Computed values

crystal  symmetry  system  measured  theory  remark  theoretical band gap [eV]
Cu2GeSeTe2  Cm  -  -  HSE12s  -  0.00
Cr3Hf3AsP2  P-62m  -  -  PBEsol+DMFT  -  0.00
BiHg6Ag2SbO12  R-3  -  -  Hartree-Fock  -  9.07
MoZrO4  I41/amd  (110)-oriented surface, 8.8 Å film  -  HISS  -  3.48
ZnCuMg4  -  (100)-cut slab, about 13 Å thick  -  hybrid DFT (HSE06)  -  0.00
anti-K2NiF4-type K4OBr2  -  (100)-oriented surface, 7.7 Å film  -  HSEsol+SOC  -  2.00
Sn3Si3N8  Cc  -  -  GW (G0W0@PBEsol)  -  2.61
K2CuO2  -  (110) film, about 11 Å thick (on the ordered crystal's own axes)  -  SCAN+rVV10  doubtful: so small a gap may close between the k-points  0.10
AlAu  P63/mcm  (0001)-oriented surface, 7.1 Å film  bulk AlAu (phase not stated): band gap 0 eV (metallic, no gap)  hybrid DFT (HSE06)  -  0.00
CaSr2Ba3  Cmmm  (100)-oriented surface, 16.6 Å film  -  DFT-PBEsol  -  0.00
PdLaGe2  Cmcm  (001)-oriented surface, 8.8 Å film  -  hybrid DFT (HSE06)  -  0.00
RhKSe2  P-3m1  (10-10)-oriented surface, 6.6 Å film  -  GW (G0W0@PBEsol)  -  1.13